According to r2SCAN+rVV10 with HSE06 band edges, tetragonal PbTiO₃(100) with a cubic CaS(100) overlayer has an E_v(CaS) - E_v(PbTiO₃) of 0.991 eV and an E_c(CaS) - E_c(PbTiO₃) of 1.53 eV.
According to r2SCAN+rVV10 with HSE06 band edges, P212121 Ag2SiO3(001) on I4/mmm Ba2ZrS4(001) has an E_v(Ag₂SiO₃) - E_v(Ba₂ZrS₄) of -0.469 eV and an E_c(Ag₂SiO₃) - E_c(Ba₂ZrS₄) of 0.188 eV.
According to HSE06 with spin–orbit coupling, the interface of CdSTe (68.75% Te) with AlSb on a (110) AlSb substrate (remark: this method failed a lab check: barrier for electrons) has an E_c(AlSb) - E_c(CdS₀.₃₁₂₅Te₀.₆₈₇₅) of 0.936 eV.
At the r2SCAN+rVV10 with HSE06 band edges level, I41md NbP(101) on I41/amd ZrSiO4(100) (remark: this method failed a lab check: a barrier's change between two metals on one substrate) shows a Φ_Bn of 1.88 eV and a Φ_Bp of 4.61 eV.
At the r2SCAN+rVV10 level, cubic ScPt(110)/orthorhombic Ag₂BaSnSe₄(010) shows a minimum atom–atom distance between film and substrate of 2.53 Å and an interfacial dipole energy of -0.798 eV.
At the r2SCAN+rVV10 level, face-centered cubic Pb(110)/orthorhombic TlF(100) (remark: this method failed a lab check: work of separation) shows an ideal work of separation (W_sep) of 0.324 J/m^2.
According to r2SCAN+rVV10, hexagonal YSF(101̄0)/cubic GaAs(110) has an ideal work of separation (W_sep) of 0.731 J/m^2, a minimum atom–atom distance between film and substrate of 2.29 Å and an interfacial dipole energy of 0.00653 eV.
At the r2SCAN+rVV10 with HSE06 band edges level, cubic KZnF₃(110) with an orthorhombic LaScO₃(100) overlayer shows an E_v(LaScO₃) - E_v(KZnF₃) of 1.60 eV and an E_c(LaScO₃) - E_c(KZnF₃) of 1.07 eV.
According to r2SCAN+rVV10 with HSE06 band edges, Im-3m Fe(110) on I-42d CuAlTe2(110) (remark: this method failed a lab check: a barrier's change between two metals on one substrate) has a Φ_Bn of 1.14 eV and a Φ_Bp of 0.973 eV.
At the r2SCAN+rVV10 level, Cmcm ScGe2(010) on F-43m SiGe(110) (remark: this method failed a lab check: work of separation) shows an ideal work of separation (W_sep) of 2.21 J/m^2.
According to r2SCAN+rVV10 with HSE06 band edges, Pnma MoO3(100) on F-43m GaAs(110) has an E_v(MoO₃) - E_v(GaAs) of -3.15 eV and an E_c(MoO₃) - E_c(GaAs) of -1.26 eV.
At the r2SCAN+rVV10 with HSE06 band edges level, HfNCl on PtTeSe shows an E_c(HfNCl) - E_c(PtTeSe) of 0.443 eV.
According to r2SCAN+rVV10, a Mg(OH)₂/PtSSe van der Waals heterostructure has a binding energy per unit area of 13.6 meV Å⁻², a d_int of 2.44 Å and an interface dipole potential step of -0.251 eV.
At the r2SCAN+rVV10 level, cubic Ti₂C(111)/cubic ZrO₂(111) (remark: this method failed a lab check: work of separation) shows an ideal work of separation (W_sep) of 3.33 J/m^2.
At the r2SCAN+rVV10 with HSE06 band edges level, wurtzite-stannite Cu₂HgSiS₄(010) with a cubic PbS(111) overlayer shows an E_v(PbS) - E_v(Cu₂HgSiS₄) of 1.55 eV and an E_c(PbS) - E_c(Cu₂HgSiS₄) of 0.357 eV.
At the r2SCAN+rVV10 level, rhombohedral CdCN₂(011̄2)/hexagonal MoSe₂(0001) shows an ideal work of separation (W_sep) of 0.380 J/m^2, a minimum atom–atom distance between film and substrate of 3.11 Å and an interfacial dipole energy of 0.220 eV.